[DFT-PBE] 4H-Cu (space group P63/mmc) (remark: doubtful): D(E) averaged from about 0.2 eV below to about 0.2 eV above E_F = 0.311 states/eV per atom